Calculated properties

SevenNet-0 (machine-learned potential) gives Zr₃GeO [Cmcm, no. 63] a formation energy of -1.42 eV/atom.

r2SCAN meta-GGA gives La₅AgSn₂ [I4/mmm, no. 139] a mean density of states in a window of roughly ±0.4 eV centred on EF of 1.023 states/eV per atom.

DFT (PBEsol) gives Cs3K3TeS2Se3 [R3] a transverse sound velocity vt of the polycrystalline aggregate of 1.455 km/s and a Debye temperature derived from elastic moduli of 143.4 K.

HSEsol+SOC predicts that the (100) surface of AgVF6 [C2/m] (3.9 Å film) (remark: doubtful: it includes the strain energy of another functional's geometry) has a surface energy γ of 0.08 J m⁻².